DFT results

CdCr2Te4 (Fd-3m) by MACE-MPA-0 (machine-learned potential) → formation energy -0.29 eV per atom
Al5Ga2P6As (R3m), at a pressure of 2 GPa by HSE06 → volume 20.3 Å³ per atom
HfSi3C4 (Amm2), ordered Pm structure by GW (G₀W₀@r2SCAN) → onset of strong absorption (10 per μm) 3.322 eV, reflectance at 589 nm 26.44 %, refractive index at 589 nm 3.117, extinction coefficient at 589 nm 0.000, refractive index at 193 nm 2.800, extinction coefficient at 193 nm 1.945
YLu2Sc3Pd6 (Immm) by HSE06 → theoretical band gap 0.00 eV